Computed values

GW (G0W0 from r2SCAN) run on AgOF [P-1] finished: calculated minimum direct energy gap = 2.41 eV, QP weight at the VBM = 0.68, spectral weight of the quasiparticle peak at the CBM = 0.67